compound; symmetry; theory; remark; result
Sr2CdI6; No. 12; rVV10; -; "reciprocal of the direction-averaged inverse hole effective mass 0.602 mₑ; Voigt–Reuss–Hill shear modulus 6.13 GPa; polycrystalline Young's modulus (Hill) 16.23 GPa; Poisson's ratio (Hill) 0.324"
Y3Sc2InN6; No. 12; GGA-PBEsol; -; "reciprocal of the direction-averaged inverse hole effective mass 0.451 mₑ; Voigt–Reuss–Hill shear modulus 118.5 GPa; polycrystalline Young's modulus (Hill) 291.3 GPa; Poisson's ratio (Hill) 0.230; longitudinal wave velocity of the polycrystalline aggregate 7.566 km/s"
BaPbTi3O8; No. 8; r²SCAN; -; volume per atom 14 Å³/atom
YAlWS6; No. 149; GGA-PBEsol; without LO-TO splitting; highest Γ-point phonon frequency 409 cm^-1